{"compound": "InAl3AsSb3", "space_group": "Cm, no. 8", "system": "(010) facet, 10.8 Å film", "method": "r²SCAN", "EA [eV]": 4.2}
{"compound": "TiNb5Co6", "space_group": "Immm", "method": "GGA-PBEsol", "E_f [eV/atom]": -0.2}
{"compound": "Ti5Ge", "space_group": "Cmmm", "system": "(100) surface, 5.8 Å film", "method": "DFT-LDA", "near-Fermi-level density of states (DOS, window half-width ≈ 0.2 eV) [states/eV per atom]": 1.327}
{"compound": "La2Zn3Al6", "space_group": "P-62m, no. 189", "system": "(10-10) facet, 13.4 Å film", "method": "mBEEF", "near-Fermi-level density of states (DOS, window half-width ≈ 0.2 eV) [states/eV per atom]": 0.490}
{"compound": "RuCo3CuAl3", "space_group": "P4mm, no. 99", "system": "neutral Al vacancy (V_Al) (next to 5 Al, 5 Co and 4 Ru), 32-atom cell, from the pure elements", "method": "MACE-MPA-0 (machine-learned potential)", "formation energy [eV]": 3.0}
{"compound": "SrLaIr", "space_group": "P21/m, no. 11", "system": "Pt dopant on an Ir site (Pt_Ir), 1 in 8", "method": "HSE", "ΔE_sub [eV]": -1.2}
{"compound": "LaOsGe3", "space_group": "I4mm", "system": "(100) surface, 13.2 Å film", "method": "rMS-RPBEl", "computed VBM–CBM gap [eV]": 0.0}
{"compound": "Co2PtPd", "space_group": "P4/nmm, no. 129", "method": "SevenNet-l3i5 (machine-learned potential)", "compression modulus [GPa]": 155}
{"compound": "Nb4Fe2NiPtSn4", "space_group": "I-4", "method": "r²SCAN", "compression modulus [GPa]": 167}
{"compound": "SbBrCl3", "space_group": "P1", "method": "rVV10", "computed maximum gap around the Fermi energy [eV]": 2.113, "computed gap between the highest occupied and lowest unoccupied levels [eV]": 0.908}
{"compound": "K2TlAgH4", "space_group": "Imm2", "method": "PET-MAD-S 1.6 (machine-learned potential)", "remark": "doubtful: the cell and its end members may not have kept one structure", "energy relative to the composition-weighted average of Tl3AgH4 and K3AgH4 in their Imm2 forms [meV per atom]": -116.3}
{"compound": "FePt3Cu2", "space_group": "Cmmm", "method": "r²SCAN", "E_f [eV/atom]": -0.3}
{"compound": "Ca5RhPd4", "space_group": "P4/mmm", "system": "(101) surface, 10.3 Å film", "method": "HSE", "remark": "doubtful: it includes the strain energy of another functional's geometry", "surface energy σ [J/m²]": 0.9}
{"compound": "VCrPd14", "space_group": "P4/mmm, no. 123", "system": "neutral Pd vacancy (Vac_Pd) (site 4 of 5), 32-atom cell", "method": "r²SCAN", "near-Fermi-level density of states (DOS, window half-width ≈ 0.4 eV) [states/eV per atom]": 1.145, "spin polarization near the Fermi level [%]": 30.83, "maximum local spin moment [μB]": 3.335}
{"compound": "Ag2SiTe3", "space_group": "Cmc21, no. 36", "method": "HSE", "computed VBM–CBM gap [eV]": 1.3}
{"compound": "ScZr2Zn3", "space_group": "P4/mmm, no. 123", "system": "neutral Zn vacancy (V_Zn) (next to 4 Sc and 4 Zr), 24-atom cell", "method": "GGA-PBEsol", "near-Fermi-level density of states (DOS, window half-width ≈ 0.4 eV) [states/eV per atom]": 0.847}
{"compound": "Ta2MoZn", "space_group": "P4/mmm, no. 123", "system": "neutral Zn-on-Ta antisite (Zn_Ta), 32-atom cell", "method": "r²SCAN", "near-Fermi-level density of states (DOS, window half-width ≈ 0.4 eV) [states/eV per atom]": 0.553}
{"compound": "Hf5AlPb2", "space_group": "I4/mcm, no. 140", "method": "PET-MAD-S 1.6 (machine-learned potential)", "elastic stiffness constant C44 [GPa]": 42.46, "Poisson's ratio νH in the Hill approximation": 0.274, "speed of sound (longitudinal, polycrystalline) [km/s]": 3.671, "shear sound speed (polycrystalline) [km/s]": 2.048, "θD from elastic constants [K]": 244.1}
{"compound": "HfTi2V2N5", "space_group": "I4/mmm, no. 139", "system": "W dopant on a Hf site (W_Hf), 1 in 5", "method": "GGA-PBEsol", "remark": "doubtful: the cells may differ in a second way, such as a distortion that only some of them made, so their differences needn't come from the stated change", "near-Fermi-level density of states (DOS, window half-width ≈ 0.4 eV) [states/eV per atom]": 0.494}
{"compound": "CrMn2Co", "space_group": "P4/mmm, no. 123", "method": "MACE-MPA-0 (machine-learned potential)", "compression modulus [GPa]": 148}
{"compound": "K6CdTe4", "space_group": "P63mc, no. 186", "method": "r²SCAN", "lattice parameter along the a axis [Å]": 11.10, "c [Å]": 8.374}
{"compound": "Y2Ni4Ge3Si", "space_group": "P-4m2", "system": "Au substituting for Ni (site 2 of 3), 1 in 16", "method": "GGA-PBEsol", "near-Fermi-level density of states (DOS, window half-width ≈ 0.4 eV) [states/eV per atom]": 0.508}
{"compound": "NiAgIn2", "space_group": "Imm2, no. 44", "method": "DFT-LDA", "computed VBM–CBM gap [eV]": 0.0}
{"compound": "MoNiAl10", "space_group": "R-3, no. 148", "method": "r2SCAN+rVV10", "near-Fermi-level density of states (DOS, window half-width ≈ 0.4 eV) [states/eV per atom]": 0.474}
{"compound": "Mg3Ir2Ag", "space_group": "P4/mmm, no. 123", "system": "(110) facet, 11.2 Å film", "method": "GGA-PBEsol", "computed VBM–CBM gap [eV]": 0.0}
{"compound": "Na2HgSe2", "space_group": "I4/mmm, no. 139", "system": "(100) facet, 10.6 Å film", "method": "HSE", "computed VBM–CBM gap [eV]": 1.2}
{"compound": "NaBaTa2O6", "space_group": "C2/m, no. 12", "system": "S dopant on an O site (S_O) (site 2 of 2), 1 in 18", "method": "GGA-PBEsol", "near-Fermi-level density of states (DOS, window half-width ≈ 0.4 eV) [states/eV per atom]": 0.174}
{"compound": "half-Heusler TiPtGe", "system": "Ir dopant on a Ti site (Ir_Ti), 1 in 8", "method": "DFT-LDA", "remark": "doubtful: it includes the strain energy of another functional's geometry", "ΔE_sub [eV]": 4.9}
{"compound": "LaPu2B6C3", "space_group": "R-3m, no. 166", "method": "PET-OMat-S (machine-learned potential)", "remark": "not the ground state", "isotropic shear modulus μ (Hill approximation) [GPa]": 111.2, "isotropic Young's modulus in the Voigt–Reuss–Hill (VRH) scheme [GPa]": 262.2, "elastic stiffness constant C11 [GPa]": 365.5, "elastic stiffness constant C12 [GPa]": 65.88, "elastic stiffness constant C13 [GPa]": 58.79, "elastic stiffness constant C33 [GPa]": 188.4}
{"compound": "Ti2NbAl5", "space_group": "I4/mmm, no. 139", "method": "r²SCAN", "near-Fermi-level density of states (DOS, window half-width ≈ 0.4 eV) [states/eV per atom]": 0.547}
{"compound": "HfNb2Cr2N5", "space_group": "R3m, no. 160", "method": "r2SCAN+rVV10", "remark": "doubtful: the cells may differ in a second way, such as a distortion that only some of them made, so their differences needn't come from the stated change", "near-Fermi-level density of states (DOS, window half-width ≈ 0.4 eV) [states/eV per atom]": 0.374, "spin polarization near the Fermi level [%]": 12.85}
{"compound": "YSnSe2O", "space_group": "Cmme, no. 67", "system": "Gd dopant on an Y site (Gd_Y), 1 in 6", "method": "rVV10", "near-Fermi-level density of states (DOS, window half-width ≈ 0.4 eV) [states/eV per atom]": 0.227, "spin polarization near the Fermi level [%]": 0.62, "total magnetic moment per cell [μB]": 6.997, "maximum local spin moment [μB]": 6.854}